Task: estimate the RPBE result for F diffusion along the Σ5 (001) twist grain boundary in fcc Ir (remark: the same calculation in r2SCAN missed its lab check).
Answer: vacancy-mediated migration barrier of substitutional F on Ir sites along [310], as an F–vacancy pair 1.74 eV, vacancy-mediated migration barrier of substitutional F on Ir sites along [-130], as an F–vacancy pair 1.75 eV, activation energy for migration of interstitial F along [310] 1.46 eV and activation energy for migration of interstitial F along [-130] 1.75 eV